TaZr3SnO10 in R3m; DFT (LDA); density of states within about 0.4 eV of the Fermi level 0.140 states/eV per atom